DFT-PBE predicts that P at the Ge position (next to 1 Pb and 3 Si) in PbSi₂Ge₃ (P3m1) (in-plane biaxial strain of +0.75%, (0001) orientation (pseudocubic {111}), 1-in-12 substitution) has a DOS within ~0.4 eV of EF of 0.239 states/eV per atom.
r2SCAN+rVV10 predicts that Sr at the La position in 2H-LaBr₂ (P6₃/mmc) (substituted fraction x = 1/8) (remark: doubtful) has a DOS within ~0.4 eV of EF of 0.807 states/eV per atom.
DFT-PBEsol gives HfZrN₂ (P4/mmm) a DOS within ~0.4 eV of EF of 0.311 states/eV per atom, a Hill-averaged shear modulus GH of 166.7 GPa, a Hill-averaged Young's modulus of 416.7 GPa, a formation energy referenced to the Fm3̄m phases of HfN and ZrN of 0.489 meV per atom, a Poisson's ratio (Hill) of 0.250 and a longitudinal sound speed in the polycrystalline material of 6.847 km/s.
DFT-PBE gives WMoN₂ (Pmm2) a DOS within ~0.4 eV of EF of 0.543 states/eV per atom.
DFT-PBE predicts that fcc Pt (remark: doubtful) has a DOS within ~0.4 eV of EF of 1.565 states/eV per atom.
DFT-r2SCAN predicts that H substituting for N (site 4 of 4) in Ti3Mo5N8 (Pmm2) (12.5% H) has a DOS within ~0.4 eV of EF of 0.374 states/eV per atom.
optB88-vdW gives TiNbCo4 (F-43m) a DOS within ~0.4 eV of EF of 1.468 states/eV per atom.
r2SCAN+rVV10 gives C substituting for P (next to 4 Mo and 2 W) in TaWMoP3 (Amm2) (6.67% C) a DOS within ~0.4 eV of EF of 0.390 states/eV per atom.
DFT-PBE predicts that Hg at the In position in Pt₅InAs (P4/mmm) (substituted fraction x = 1/4) has a DOS within ~0.4 eV of EF of 0.277 states/eV per atom.
DFT-PBEsol gives a neutral V vacancy in NbVC2 (R-3m) (28-atom cell) a DOS within ~0.4 eV of EF of 0.389 states/eV per atom.
DFT-PBE gives C at the B position in AlB2-type YB₂ (P6/mmm) (-1% biaxial strain in the (0001) plane, 1/16 doping) a DOS within ~0.4 eV of EF of 0.320 states/eV per atom.
DFT-PBEsol gives Ni₃Pd₅Ag₂Cu₂In₄ (Cm) a DOS within ~0.4 eV of EF of 0.484 states/eV per atom and a formation energy referenced to the Pm phases of Ni₄AgCuIn₂ and Pd₄AgCuIn₂ of 11.79 meV per atom.